NiCuSn2 (P-3m1), (11-20) surface, 8.0 Å film; r2SCAN; E_vac − E_F: 4.61 eV
ordered AlAs0.375Sb0.625 (Pm, No. 6), neutral aluminum vacancy (VAl) (site 4 of 6), 64-atom cell, μ_i = μ_i(pure element); HSE06 (remark: doubtful: it includes the strain energy of another functional's geometry); defect formation enthalpy ΔH_f: 3.58 eV
Sr2SnO4 (Cmce); LDA (remark: doubtful: it includes the strain energy of another functional's geometry); enthalpy of formation: -2.90 eV per atom
V4AuCuC2 (P-6m2); PBEsol; elastic constant C33: 309.8 GPa; elastic constant C44: 69.10 GPa; Poisson's ratio (Voigt–Reuss–Hill average): 0.310; v_L (polycrystal): 6.053 km/s; transverse sound velocity v_t of the polycrystalline aggregate: 3.174 km/s; elastic-constant Debye temperature T_D: 466.5 K
corundum-type In2O3 (R-3c), Cu substituting for In, 25% Cu; DD-RSH-CAM; calculated width of the largest electronic gap close to E_F: 4.434 eV; calculated gap between the highest occupied and lowest unoccupied levels: 4.434 eV; total spin moment per cell: 2 μ_B; largest local magnetic moment (spin contribution): 1.395 μ_B; vs lab value: undoped In2O3 (corundum (α), R-3c): optical gap = 3.7 eV
RbPdF6 (11-20) surface (R-3m, No. 166), film 3.9 angstroms in thickness; HSE06 (remark: doubtful: it includes the strain energy of another functional's geometry); specific surface energy: 0.05 J m⁻²
TiWO3 (100) surface (C2/m, No. 12), film 10.4 angstroms in thickness; SCAN+rVV10; E_vac − E_F: 4.17 eV
NbMo2Se4Te2, neutral tellurium vacancy (VTe) in a sheet, calculated in a cell of 27 atoms; WC; mean density of states in a window of roughly ±0.4 eV centred on E_F: 0.515 states/eV per atom
ScInAl (P-6m2), neutral In-on-Sc antisite, 36-atom cell; r2SCAN; mean radial shift ⟨Δr⟩ of the defect's first neighbours (negative if inward): -0.005 angstrom; maximum change in position of a host atom: 0.103 angstrom
MoIr3 (P63/mmc, No. 194), iron substituting for iridium (FeIr), substitution level 1/18; rev-vdW-DF2 (remark: doubtful: it includes the strain energy of another functional's geometry); substitutional energy: 0.27 eV
RaPo3 (100) surface (P4/mbm, No. 127), film 4.1 angstroms in thickness; BEEF-vdW; E_vac − E_CBM: 3.92 eV
VWRhPt (Pmmm, No. 47), rhenium substituting for tungsten (Re_{W}), substitution level 1/8; HISS; mean density of states in a window of roughly ±0.4 eV centred on E_F: 0.359 states/eV per atom
YFeCo3B (P6/mmm, No. 191), oxygen substituting for boron (OB), substitution level 1/6; PBEsol; mean density of states in a window of roughly ±0.4 eV centred on E_F: 0.909 states/eV per atom; spin polarization near the Fermi level: -28.97 %; total spin moment per cell: 25.27 μ_B; largest local magnetic moment (spin contribution): 2.591 μ_B
HfPdZn4 (101) surface (P4/mmm, No. 123), film 11.5 angstroms in thickness; HISS; calculated band gap: 0.00 eV
Ti2Ni9Sb (P4/mmm, No. 123), lead substituting for antimony (PbSb), substitution level 1/4; SOGGA; substitutional energy: 1.20 eV
In2SiS2Se (P-1), sheet, 2 layers; rVV10; m_e*: 0.55 m0
δ-Pd2Al3, yttrium substituting for palladium (YPd), substitution level 1/18; PBEsol; substitutional energy: 3.60 eV
VSn2NbS8 (P2/m); r2SCAN+D3(BJ); a-axis lattice constant: 6.133 angstrom; cell length b: 3.534 angstrom; lattice constant c: 11.68 angstrom
MgPt4Ni2Pd2 (Imm2, No. 44); PBEsol; bulk modulus B_0: 210 GPa
ScAg4 (I4/m); PBEsol; enthalpy of formation: -0.24 eV per atom
Ge3Si2 (C2/c), neutral Ge vacancy (site 3 of 3), 50-atom cell, Ge-rich; r2SCAN+SOC (remark: doubtful: it includes the strain energy of another functional's geometry); defect formation enthalpy ΔH_f: 3.59 eV
Sr2PtZn (010) surface (P21/m, No. 11), film 8.8 angstroms in thickness; vdW-DF2; calculated band gap: 0.00 eV
RuCo2NiAl4 (C2); PBEsol; a-axis lattice constant: 5.765 angstrom; cell length b: 11.33 angstrom; lattice constant c: 2.917 angstrom
Sn4S6SeTe (Cm, No. 8); HSE06; calculated width of the largest electronic gap close to E_F: 0.992 eV; calculated gap between the highest occupied and lowest unoccupied levels: 0.992 eV
Ga8TeSe5S2 (Pm, No. 6), neutral sulfur vacancy (VS) (site 2 of 2), 32-atom cell, μ_i = μ_i(pure element); optB88-vdW (remark: doubtful: it includes the strain energy of another functional's geometry); defect formation enthalpy ΔH_f: 3.00 eV
LaAuIn (Pnma), (110) surface, 8.1 Å film; PBEsol; calculated band gap: 0.00 eV
Mg5Rh6Sn (C2/m, No. 12), neutral rhodium vacancy (VRh) (next to 6 Mg and 2 Sn), calculated in a cell of 36 atoms; r2SCAN; mean density of states in a window of roughly ±0.4 eV centred on E_F: 0.420 states/eV per atom
LuB2C (010) surface (Pbam, No. 55), film 13.5 angstroms in thickness; HISS; mean density of states in a window of roughly ±0.2 eV centred on E_F: 0.142 states/eV per atom
Y3PdAg2 (P-3m1, No. 164); MACE-MPA-0 (machine-learned potential) (remark: without LO-TO splitting); ω_max(Γ): 126 1/cm
β-Si3N4 (P63/m, No. 176), niobium substituting for silicon (NbSi), dopant: Nb, 16.7%; r2SCAN (remark: doubtful: differences from other cells or methods may come from unequal k-meshes, smearings or other settings); largest local magnetic moment (spin contribution): 0.102 μ_B
Zr4RhGe (I422, No. 97), tin substituting for germanium (SnGe), substitution level 1/4; r2SCAN; mean density of states in a window of roughly ±0.4 eV centred on E_F: 0.953 states/eV per atom
Ti4VN4 (I4/m, No. 87), molybdenum substituting for vanadium (Mo_{V}), substitution level 1/4; MACE-MPA-0 (machine-learned potential); substitutional energy: 0.76 eV